DFT results

We ran DFT-r2SCAN on a Zn atom (bonded to 4 O at 1.93 to 2.04 Å) in amorphous In-Ga-Zn-O (In:Ga:Zn = 5:1:6) (defect-free, quenched sample 5) (remark: such values missed their lab check; a learned potential made the glass) and found that its ⁶⁷Zn NQCC (C_Q) is -15.8 MHz and its EFG tensor asymmetry is 0.60.
When the first TS of Si-N bond scission by HF in aqueous solution (Si(NH2)2(OH)-NHSiH3 cluster model of silicon nitride) (2 further explicit waters, etchant at 1 mol/L, associative path; at this point: Si-O forms) is calculated with ωB97M-V/SMD//B3LYP-D4, the Si-N Wiberg bond order (bond to the leaving group) is 0.75, the net atomic charge of the silicon centre from intrinsic atomic orbitals is 1.78 e, the intrinsic atomic orbital (IAO) charge of the departing nitrogen is -1.21 e and the Wiberg bond order (WBO) of the forming silicon–oxygen bond is 0.22.
When subsurface interstitial F under the stepped Ir(211) surface (1.4 F atoms/nm², most stable site up to 2.15 Å deep) is calculated with RPBE on rescaled rev-vdW-DF2 geometries (remark: the same calculation in rev-vdW-DF2 missed its lab check on pure metals; a host atom moved far off its site; metastable, as a structure with a displaced host atom lies lower), the energy of absorption per F atom from HF gas, releasing ½ H2 gas (negative for exothermic uptake) is 4.99 eV and the relative energy vs. surface F is 5.17 eV.
We ran harmonic transition-state theory on optB88-vdW//rev-vdW-DF2 on the SiHF3* → SiF3* + H* step on ZrSi2(021) with Si termination and axes c < a < b (remark: the same calculation in rev-vdW-DF2 missed its lab check on barriers) and found that its decadic logarithm of the forward rate coefficient in s⁻¹ at 200 °C is 9.7, its decadic logarithm of the forward rate coefficient in s⁻¹ at 300 °C is 10.0, its decadic logarithm of the forward rate coefficient in s⁻¹ at 400 °C is 10.3, its log10 of the reverse rate constant in s⁻¹ at 300 °C, per site at unit coverages is 1.5 and its log10 of the probability of reaction per surface impingement from the gas at 300 °C is -2.9.